First-principles data

formula & symmetry & system & method & result \\
\hline
Ga5Al2SbAs6 & R3m & - & GGA-PBEsol & calculated energy band gap 0.00 eV \\
cubic perovskite EuTiO$_{3}$ & - & - & GGA-PBE & max. atomic spin moment m$_{s}$ 6.496 μB \\
ordered Sn$_{0.5}$Ge$_{0.5}$O$_{2}$ & P2$_{1}$/c & - & rigid-ion Morse (force field) & volume per atom 10.6 Å^3/atom \\
Li3Fe3PdO8 & R-3m & +0.8% biaxial strain in the (0001) plane & revTPSS & net magnetization 1.00 Bohr magnetons per atom \\